Simulation summary

1. HfWB2 (Amm2): r2SCAN B–B nearest-neighbor distance 1.86 Å, W–B nearest-neighbor distance 2.35 Å, Hf–B nearest-neighbor distance 2.43 Å